DFT results

HSE gives a (100)-oriented film of Pd2Au2Bi (slab thickness of about 14 Å, indexed in the ordered cell, Au atoms nearest the surface replaced with Ag) an electronic DOS in a window of about ±0.2 eV centered on the Fermi energy of 0.371 states/eV per atom.